DFT results

SrCuBi [P63/mmc]
functional: r2SCAN+rVV10
percent change of axes for 1 percent of volume (a): 0.21
percent change of axes for 1 percent of volume (c): 0.57

Li4Sm3Ge4 [Immm]
functional: DFT-r2SCAN
percent change of axes for 1 percent of volume (a): 0.26
percent change of axes for 1 percent of volume (b): 0.44
percent change of axes for 1 percent of volume (c): 0.31

CaMoO4 [I41/amd]
functional: DFT-r2SCAN
percent change of axes for 1 percent of volume (a): 0.36
percent change of axes for 1 percent of volume (c): 0.29

Bi3FeO7 [P2_1]
functional: r2SCAN+U
percent change of axes for 1 percent of volume (a): 0.28
percent change of axes for 1 percent of volume (b): 0.26
percent change of axes for 1 percent of volume (c): 0.46

PrFeGe3 [I4mm]
functional: DFT-r2SCAN
percent change of axes for 1 percent of volume (a): 0.35
percent change of axes for 1 percent of volume (c): 0.29

CuMg3O4 [Cmmm]
functional: DFT-r2SCAN
percent change of axes for 1 percent of volume (a): 0.40
percent change of axes for 1 percent of volume (b): 0.23
percent change of axes for 1 percent of volume (c): 0.38

NiAs-type IrSn [P6_3/mmc]
functional: DFT-r2SCAN
percent change of axes for 1 percent of volume (a): 0.39
percent change of axes for 1 percent of volume (c): 0.21

CuZn2AlSe4 [I-42m]
functional: DFT-r2SCAN
percent change of axes for 1 percent of volume (a): 0.34
percent change of axes for 1 percent of volume (c): 0.31